Calculated properties

When Na3 S2 Se2 Ta1 (Fmm2) is calculated with PBEsol, the formation enthalpy is -0.99 eV per atom.
We ran PBEsol on La2 Ni2 Rh1 (Immm) and found that its formation enthalpy is -0.44 eV per atom.
When ordered CdS0.6Se0.4 (Immm) is calculated with HSE06 (remark: doubtful: it includes the strain energy of another functional's geometry), the formation enthalpy is -0.63 eV per atom.
When AgGaSTe (Cc) is calculated with BEEF-vdW, the formation enthalpy is -0.40 eV per atom.
When Ge7 Pb1 (I-42m) is calculated with HSE06, the formation enthalpy is 0.10 eV per atom.
When Al2Ga2TeSe2S (Pm) is calculated with MS2 (remark: doubtful: it includes the strain energy of another functional's geometry), the formation enthalpy is -0.67 eV per atom.
When La1 Ni3 Si1 (P4mm) is calculated with MACE-MPA-0 (machine-learned potential), the formation enthalpy is -0.53 eV per atom.
We ran r2SCAN+D3(BJ) on KMgAuSe2 (P2/c) and found that its formation enthalpy is -1.08 eV per atom.
We ran PET-MAD-S 1.6 (machine-learned potential) on MgHg4S3Te2 (R3m) and found that its formation enthalpy is -0.36 eV per atom.
We ran vdW-DF3-opt1 on CdZnS2 (Pmn21) and found that its formation enthalpy is -0.79 eV per atom.
We ran PBEsol on Pt3Ag2 (P-3m1) and found that its formation enthalpy is -0.01 eV per atom.
When Ta3Mn3Ir3Al2Tl (Imm2) is calculated with r2SCAN+rVV10, the formation enthalpy is -0.35 eV per atom.
We ran LDA on Cd1 Hg2 S5 Zn2 (Imm2) (remark: doubtful: it includes the strain energy of another functional's geometry) and found that its formation enthalpy is -0.59 eV per atom.
We ran MS2 on Ge1 Pb2 Sn2 (R-3m) and found that its formation enthalpy is 0.20 eV per atom.
We ran PET-OMAD-S (machine-learned potential) on Ge1 S1 Y2 (R-3m) and found that its formation enthalpy is -1.57 eV per atom.
When ordered SnSe0.6Te0.4 (C2/m) is calculated with r2SCAN+SOC (remark: doubtful: it includes the strain energy of another functional's geometry), the formation enthalpy is -0.33 eV per atom.
When ordered Ga0.8Al0.2Sb (Imm2) is calculated with WC, the formation enthalpy is -0.13 eV per atom.
When Ga3 Sn1 (Pm-3m) is calculated with MS-B86bl, the formation enthalpy is 0.04 eV per atom.
When LaCu2GeSi (I4mm) is calculated with HSE06 (remark: doubtful: it includes the strain energy of another functional's geometry), the formation enthalpy is -0.63 eV per atom.
When Li1 Pt1 Sn1 Y1 (F-43m) is calculated with PBEsol, the formation enthalpy is -0.96 eV per atom.
When As4 S1 Se1 Te4 (P2/m) is calculated with LDA, the formation enthalpy is -0.10 eV per atom.
When Ag1 V3 (Cmmm) is calculated with vdW-DF-cx, the formation enthalpy is 0.13 eV per atom.
When Al1 Cu1 Ta1 (I4mm) is calculated with PBEsol, the formation enthalpy is -0.19 eV per atom.
When Al1 Ta2 (P63/mmc) is calculated with LDA, the formation enthalpy is -0.11 eV per atom. Experiment gives Al1 Ta2 (P42/mnm) a formation enthalpy of -34.2 kJ/mol (298 K, Knudsen effusion mass spectrometry).